{"compound": "Nb2CSe2", "space_group": "R-3m", "system": "under biaxial strain of -2% in the (0001) plane", "method": "OFR2", "remark": "doubtful: the average over energy may be far from the value at the Fermi level itself, and can even change the other way", "near-Fermi-level density of states (DOS, window half-width ≈ 0.2 eV) [states/eV per atom]": 0.212}
{"compound": "Eu4Sb2O", "space_group": "I4/mmm", "method": "PBEsol+SOC", "net magnetization [μB/atom]": 3.97}